Simulation summary

We ran PBEsol on HSE06 geometries on the C-C pair (CB–CN) in h-BN in P6_3/mmc (at the measured lattice, charge -1, spin 1/2, about C2v symmetry, nucleus: B with 3 N at 1.42 to 1.45 Å, 4.35 Å from the atom with the most spin, mean of 2 alike) and found that its isotropic component of the boron-11 hyperfine interaction is 1.20 MHz, its axial part b of the boron-11 hyperfine tensor (where A∥ = a + 2b) is 1.52 MHz, its boron-11 quadrupole coupling constant (QCC) is 3.32 MHz and its ∫(ρ↑ − ρ↓) dV over the atom's Voronoi cell is 0.021 electrons.